Calculated properties

formula & symmetry & system & theory & hole mass (harmonic mean over directions) [m_e] \\
\hline
rock-salt sodium bromide & No. 225 & [110] axis strained uniaxially by +2% & LDA+SOC & 0.912 \\